- a-InGaZnO4 (cooling rate 3 K/ps), Ga atom (bonded to 5 O; 3.84 Å from the defect) at an O vacancy holding one H (charge +1; as H on metal; the missing O was bonded to 1 In, 1 Ga and 2 Zn; nearest metals Zn at 1.8 Å, In at 2.2 Å, Zn at 2.3 Å, Zn at 3.0 Å and Ga at 3.1 Å): HSE06 on r²SCAN geometries (remark: such values missed their lab check; a learned potential made the glass) C_Q(⁷¹Ga) -11.4 MHz